When PdAu3Cu2In3(10-10) surface (No. 189) (film thickness 6.6 Å) is calculated with r2SCAN, the N(E) within ~0.2 eV of EF is 0.391 states/eV per atom. When PtTe (No. 131) is calculated with HSE06, the N(E) within ~0.2 eV of EF is 0.034 states/eV per atom. We ran r2SCAN on the (100) surface of MnFe2Ni3 (C2/m) (11.1 Å film) and found that its N(E) within ~0.2 eV of EF is 0.854 states/eV per atom, its spin polarization around the Fermi energy is -65.29 % and its maximum local spin moment is 3.694 μ_B. We ran BEEF-vdW on the (10-10) surface of TiAl2 (P63/mmc) (13.2 Å film) and found that its N(E) within ~0.2 eV of EF is 0.643 states/eV per atom. We ran r2SCAN+rVV10 on HfNbNiSi2(010) surface (No. 12) (film thickness 7.6 Å) and found that its N(E) within ~0.2 eV of EF is 0.629 states/eV per atom. When CoAsS(010) surface (No. 31) (film thickness 18.1 Å) is calculated with r2SCAN, the N(E) within ~0.2 eV of EF is 0.137 states/eV per atom. When Zr2Ti2CrN5(110) surface (No. 139) (film thickness 8.7 Å) is calculated with r2SCAN, the N(E) within ~0.2 eV of EF is 0.357 states/eV per atom, the spin polarization around the Fermi energy is -7.51 % and the maximum local spin moment is 3.204 μ_B. When Sr2PtZn (No. 38) is calculated with PBEsol, the N(E) within ~0.2 eV of EF is 0.561 states/eV per atom, the Fermi velocity averaged over the Fermi surface is 4.581 10⁵ m/s, the arithmetic mean of the Voigt and Reuss shear moduli is 19.57 GPa, the Young's modulus (Voigt–Reuss–Hill average) is 50.17 GPa, the isotropic Poisson ratio (VRH) is 0.282 and the longitudinal sound velocity vl (polycrystalline) is 3.136 km/s.